Relaxed structures from a DFT study of the reaction MoOCl3* → MoCl3* + O* on Mo(110) precovered with 10.7 O per nm²

They can include metastable forms and reference structures, such as a clean host or a free molecule. Learned potentials proposed many of the starting structures, and made any amorphous part.

A slab (Mo64O12), relaxed in rev-vdW-DF2 with the first 32 atoms held:
76
Lattice="10.9074 0 0 -3.6358 10.2836 0 0 0 25" pbc="T T F"
Mo 0 0 6
Mo 2.727 0 6
Mo 5.454 0 6
Mo 8.181 0 6
Mo -0.909 2.571 6
Mo 1.818 2.571 6
Mo 4.545 2.571 6
Mo 7.272 2.571 6
Mo -1.818 5.142 6
Mo 0.909 5.142 6
Mo 3.636 5.142 6
Mo 6.363 5.142 6
Mo -2.727 7.713 6
Mo 0 7.713 6
Mo 2.727 7.713 6
Mo 5.454 7.713 6
Mo 0.909 1.285 8.226
Mo 3.636 1.285 8.226
Mo 6.363 1.285 8.226
Mo 9.089 1.285 8.226
Mo 0 3.856 8.226
Mo 2.727 3.856 8.226
Mo 5.454 3.856 8.226
Mo 8.181 3.856 8.226
Mo -0.909 6.427 8.226
Mo 1.818 6.427 8.226
Mo 4.545 6.427 8.226
Mo 7.272 6.427 8.226
Mo -1.818 8.998 8.226
Mo 0.909 8.998 8.226
Mo 3.636 8.998 8.226
Mo 6.363 8.998 8.226
Mo 6.389 5.127 10.414
Mo 3.66 5.157 10.443
Mo 2.675 7.715 10.429
Mo 1.87 10.279 10.447
Mo -0.834 2.574 10.462
Mo 1.904 2.585 10.464
Mo 4.632 2.584 10.464
Mo 7.348 2.567 10.463
Mo -1.813 5.13 10.453
Mo 0.925 5.149 10.466
Mo -0.035 7.713 10.482
Mo 5.405 7.715 10.485
Mo 8.142 7.712 10.545
Mo -3.588 10.252 10.514
Mo -0.857 10.254 10.502
Mo 4.584 10.266 10.466
Mo 4.452 6.357 12.529
Mo 1.799 6.299 12.633
Mo 7.164 6.348 12.646
Mo 1.294 1.324 12.665
Mo 4.049 1.253 12.659
Mo 6.761 1.282 12.668
Mo 9.465 1.333 12.667
Mo 0.121 3.799 12.736
Mo 2.866 3.784 12.678
Mo 5.543 3.835 12.682
Mo 8.27 3.835 12.731
Mo -0.96 6.294 12.679
Mo 3.231 8.904 12.683
Mo 0.473 8.896 12.815
Mo 5.894 8.983 12.832
Mo -2.286 9.008 13.003
O -0.034 0.128 13.75
O 2.677 0.127 13.742
O 1.805 10.173 13.662
O 4.502 10.23 13.69
O 1.511 2.926 13.916
O 4.201 2.887 13.873
O 6.862 2.897 13.888
O 9.633 2.905 13.935
O 0.468 5.486 13.875
O 8.475 5.491 13.889
O -0.864 7.907 13.898
O 7.174 7.905 13.907
